Simulation summary

Mg2Ti3In in Amm2 | r²SCAN | mean Mg–neighbor distance (12 nearest neighbors) 3.015 Å
SrIr2Ge2 (strontium iridium germanide) in I4/mmm, tetragonal | PET-OMAD-S (machine-learned potential) | formation energy -0.66 eV per atom
YRh2Zn2 in P4/mbm, (100) surface, 10.8 Å film | HSE12 | computed electronic band gap 0.00 eV
Sn2PtSe6 (tin platinum selenide) in P-31m, trigonal | HSEsol | computed electronic band gap 1.44 eV